{"compound": "CaFeOS", "space_group": "Cmc21", "method": "PBEsol", "formation energy [eV per atom]": -1.62}